* low-density amorphous structure of InGaZnO4 at 4.75 grams per cubic centimetre, O atom (bonded to 1 Ga and 2 Zn at 1.81 to 1.91 Å), sample 7, generated by quenching, no defect introduced: r2SCAN with semicore states (remark: such values missed their lab check; a learned potential made the glass) electric quadrupole coupling constant C_Q of the O-17 nucleus 5.60 MHz